First-principles data

r2SCAN meta-GGA run on Si [Fd-3m, No. 227], Hf interstitial at the perfect screw dislocation, Burgers vector 1/2⟨110⟩, line along ⟨110⟩, core structure: glide set, reconstructed with a double period, one defect per 15.4 Å of line finished: distance from Hf to its nearest atom (in the bulk, charge +1) = 2.51 Å, Löwdin charge of Hf (in the bulk, charge +1) = 0.06 e, Hirshfeld moment of Hf (in the bulk, charge +1) = 0.80 μB